tetragonal CoSb2 (I4/mcm, no. 140)
functional: SCAN
near-Fermi-level density of states (DOS, window half-width ≈ 0.2 eV): 0.841 states/eV per atom